CaMgAuIn [Cmc21, no. 36] by r2SCAN => PDOS(EF) of calcium 3d orbitals per eV per atom of Ca 0.38, PDOS(EF) of gold 5d orbitals per eV per atom of Au 0.053, PDOS(EF) of indium 5s orbitals per eV per atom of In 0.032, PDOS(EF) of indium 5p orbitals per eV per atom of In 0.60
BaMg2NiIn [P4/mmm] by r2SCAN => PDOS(EF) of barium 5d orbitals per eV per atom of Ba 0.56, PDOS(EF) of nickel 3d orbitals per eV per atom of Ni 0.35, PDOS(EF) of indium 5s orbitals per eV per atom of In 0.009, PDOS(EF) of indium 5p orbitals per eV per atom of In 0.41
La3PS2 [P-3m1] by r2SCAN+rVV10 => PDOS(EF) of lanthanum 5d orbitals per eV per atom of La 0.58, PDOS(EF) of lanthanum 4f orbitals per eV per atom of La 0.12, PDOS(EF) of phosphorus 3p orbitals per eV per atom of P 0.070, PDOS(EF) of sulfur 3p orbitals per eV per atom of S 0.051
CoNi2Pt [P4/mmm, no. 123] by r2SCAN => PDOS(EF) of cobalt 3d orbitals per eV per atom of Co 1.18, PDOS(EF) of nickel 3d orbitals per eV per atom of Ni 0.81, PDOS(EF) of platinum 5d orbitals per eV per atom of Pt 0.41
ScCuAuZn [F-43m, no. 216] by r2SCAN => PDOS(EF) of scandium 3d orbitals per eV per atom of Sc 1.08, PDOS(EF) of copper 3d orbitals per eV per atom of Cu 0.11, PDOS(EF) of gold 5d orbitals per eV per atom of Au 0.082, PDOS(EF) of zinc 3d orbitals per eV per atom of Zn 0.009
Mg2Cu4Al3 [Cmce, no. 64] by r2SCAN => PDOS(EF) of copper 3d orbitals per eV per atom of Cu 0.090, PDOS(EF) of aluminum 3p orbitals per eV per atom of Al 0.53
La2Pt3CuAs4 [P-4m2] by r2SCAN => PDOS(EF) of lanthanum 5d orbitals per eV per atom of La 0.30, PDOS(EF) of lanthanum 4f orbitals per eV per atom of La 0.078, PDOS(EF) of platinum 5d orbitals per eV per atom of Pt 0.20, PDOS(EF) of copper 3d orbitals per eV per atom of Cu 0.088, PDOS(EF) of arsenic 4s orbitals per eV per atom of As 0.023, PDOS(EF) of arsenic 4p orbitals per eV per atom of As 0.20
LaYPd5Ga2 [P4/mmm, no. 123] by r2SCAN => PDOS(EF) of lanthanum 5d orbitals per eV per atom of La 0.46, PDOS(EF) of lanthanum 4f orbitals per eV per atom of La 0.042, PDOS(EF) of yttrium 4d orbitals per eV per atom of Y 1.11, PDOS(EF) of palladium 4d orbitals per eV per atom of Pd 0.23, PDOS(EF) of gallium 4s orbitals per eV per atom of Ga 0.034, PDOS(EF) of gallium 4p orbitals per eV per atom of Ga 0.55
TaRhIrAl [I-4m2, no. 119] by r2SCAN => PDOS(EF) of tantalum 5d orbitals per eV per atom of Ta 0.38, PDOS(EF) of rhodium 4d orbitals per eV per atom of Rh 0.19, PDOS(EF) of iridium 5d orbitals per eV per atom of Ir 0.10, PDOS(EF) of aluminum 3p orbitals per eV per atom of Al 0.086
CaLa3Ag2 [Pmc21] by r2SCAN => PDOS(EF) of calcium 3d orbitals per eV per atom of Ca 0.73, PDOS(EF) of lanthanum 5d orbitals per eV per atom of La 1.35, PDOS(EF) of lanthanum 4f orbitals per eV per atom of La 0.15, PDOS(EF) of silver 4d orbitals per eV per atom of Ag 0.059
ZrTi6Sb6 [P6/mmm, no. 191] by r2SCAN => PDOS(EF) of zirconium 4d orbitals per eV per atom of Zr 0.51, PDOS(EF) of titanium 3d orbitals per eV per atom of Ti 0.61, PDOS(EF) of antimony 5s orbitals per eV per atom of Sb 0.009, PDOS(EF) of antimony 5p orbitals per eV per atom of Sb 0.10
LaMgSiH [P4/nmm, no. 129] by r2SCAN => PDOS(EF) of lanthanum 5d orbitals per eV per atom of La 0.042, PDOS(EF) of lanthanum 4f orbitals per eV per atom of La 0.012, PDOS(EF) of silicon 3p orbitals per eV per atom of Si 0.040, PDOS(EF) of hydrogen 1s orbitals per eV per atom of H 0.008
Ca2Pt2Si [C2/c, no. 15] by r2SCAN => PDOS(EF) of calcium 3d orbitals per eV per atom of Ca 0.30, PDOS(EF) of platinum 5d orbitals per eV per atom of Pt 0.20, PDOS(EF) of silicon 3p orbitals per eV per atom of Si 0.55
AgCu2SnF8 [C2/m] by r2SCAN+U => PDOS(EF) of silver 4d orbitals per eV per atom of Ag 0.10, PDOS(EF) of copper 3d orbitals per eV per atom of Cu 2.44, PDOS(EF) of tin 5s orbitals per eV per atom of Sn 0.046, PDOS(EF) of tin 5p orbitals per eV per atom of Sn 0.020, PDOS(EF) of fluorine 2p orbitals per eV per atom of F 0.10
CaPd2Si2 [P4/nmm, no. 129] by r2SCAN => PDOS(EF) of calcium 3d orbitals per eV per atom of Ca 0.37, PDOS(EF) of palladium 4d orbitals per eV per atom of Pd 0.25, PDOS(EF) of silicon 3p orbitals per eV per atom of Si 0.47
Zr4GaAsN2 [P-6m2, no. 187] by r2SCAN => PDOS(EF) of zirconium 4d orbitals per eV per atom of Zr 0.53, PDOS(EF) of gallium 4s orbitals per eV per atom of Ga 0.031, PDOS(EF) of gallium 4p orbitals per eV per atom of Ga 0.34, PDOS(EF) of arsenic 4s orbitals per eV per atom of As 0.013, PDOS(EF) of arsenic 4p orbitals per eV per atom of As 0.080, PDOS(EF) of nitrogen 2p orbitals per eV per atom of N 0.061